DFT results

When a (100) surface slab of Ta2ZrHfSi2 (about 8 Å thick) is calculated with HSE06, the calculated E_gap is 0.00 eV.
We ran r²SCAN on monoclinic Zr3C2O [C2/m, No. 12] and found that its calculated E_gap is 0.00 eV.